DFT results

Formula; Symmetry; Case; Functional; Remark; Energy of formation [eV]
orthorhombic Mo3 Te8 W1; Pmm2; Moᵢ⁰ defect, supercell size: 24 atoms, reference: pure elements; PET-OMat-S (machine-learned potential); doubtful: it includes the strain energy of another functional's geometry; 3.44